Calculated properties

Cd₂Hg₂STe₃ (No. 8), (010) slab, 9.0 Å thin film; hybrid DFT (HSE06) (remark: doubtful: it includes the strain energy of another functional's geometry); surface energy 0.16 J m-2
intermetallic TiW (No. 59); OFR2; density of electronic states g(E) within roughly 0.4 eV on either side of the Fermi level 1.194 states/eV per atom
BaSi (Pnma), (010) surface, 8.1 Å film; DFT (r2SCAN); work function Φ 2.57 eV
intermetallic ZrMo₂Ga₄ (No. 139); DFT (PBEsol); V/N 15.8 Å3/atom